gaseous CoCp(CO)(py), name: carbonyl(cyclopentadienyl)(pyridine)cobalt by ωB97M-V//ωB97X-D3(BJ) (remark: spin-contaminated) => contribution of carbon 2p atomic orbitals to the molecular orbital holding the excess electron in the relaxed anion 69 %, contribution of nitrogen 2p atomic orbitals to the molecular orbital holding the excess electron in the relaxed anion 22 %, contribution of cobalt 3d atomic orbitals to the molecular orbital holding the excess electron in the relaxed anion 4 %, excess-electron orbital weight outside the occupied free-atom shells (relaxed anion) 4 %, excess-electron orbital RMS radius (optimised anion) 2.1 Å